{"formula": "In2CuS4", "sg": "Fd-3m, No. 227", "xc": "DFT-r2SCAN", "crystallographic density Dx [g/cm3]": 4.81, "energy above the lowest-energy combination of other phases [meV/atom]": 66, "E_coh per atom [eV atom⁻¹]": 3.51, "density of states at the Fermi energy [per eV per atom]": 0.63}
{"formula": "SnNb2O6", "sg": "C2/c", "xc": "r2SCAN+rVV10", "crystallographic density Dx [g/cm3]": 5.75, "energy above the lowest-energy combination of other phases [meV/atom]": -34, "E_coh per atom [eV atom⁻¹]": 6.40}